DFT results

r²SCAN+rVV10 predicts that the etch step (*O)3Si(OCH3) + HCl(g) → (*O)3SiCl + CH3OH(g) (HCl replacing OCH3) on α-cristobalite SiO2(101) with 4.9 OCH3 per nm² (1.63 nm² cell) (remark: so low a frequency is only rough) has a lower bound on the transition state's imaginary frequency of 60 cm-1.